Computed values

r2SCAN shifted to the HSE06 gap predicts that K3Y2ScO6 in C2/m has a refractive index at 589 nm (perpendicular to the ab plane) of 1.79, a refractive index at 589 nm (along a) of 1.87 and a refractive index at 589 nm (along b) of 1.87.
r²SCAN gives AcCu2Al in R-3m, rhombohedral an interband ε2 (0.5 eV) of 46, an interband ε2 (0.75 eV) of 40, an interband ε2 (1 eV) of 34, an interband ε2 (1.25 eV) of 25, an interband ε2 (1.5 eV) of 22 and an interband ε2 (2 eV) of 13.